A complex of O-site N and Zr-site Y in ordered Hf<sub>0.5</sub>Zr<sub>0.5</sub>O<sub>2</sub> (space group Pc) (polar orthorhombic phase, Hf and Zr in alternate (001) planes, charge +1, spin 1/2, on the O site with 2 Hf and 1 Zr at a mean 2.11 Å, about C1 symmetry, nucleus: N with 1 O at 1.36 Å, 2 Hf at 2.16 to 2.23 Å and 1 Y at 2.62 Å, part of the defect and with the most spin) was studied in DD-PBE0 on HSE06 geometries, where its ¹⁴N Fermi contact hyperfine constant equals 19.5 MHz, its nitrogen-14 anisotropic hyperfine parameter (A∥ − a)/2 equals 34.4 MHz, its e²Qq/h (¹⁴N) equals -6.83 MHz and its ∫(ρ↑ − ρ↓) dV over the atom's Voronoi cell equals 0.663 electrons.
zirconium at the coincidence-lattice interface of molybdenum (110) with the nitrogen-terminated (111) face of TiN (0.98 nm² of interface per solute atom, surface cell ratio 14:13, relative rotation 0.8°, residual TiN strain 0.2% / -2.7%) was studied in DFT (PBEsol) (remark: the same calculation in r2SCAN missed its lab check; an idealized interface, with no sites tried inside the TiN; the fracture surfaces are metastable), where its Δ(2γ_int) per solute atom in the Rice-Wang model, solute on the Mo fracture surface (negative = embrittling) equals 0.04 eV.